Crystal & Symmetry & Theory & Density of states N(E) averaged over approximately E_F ± 0.2 eV [states/eV per atom] \\
\hline
Ba4Cu & Pm-3m, #221 & WC & 1.188 \\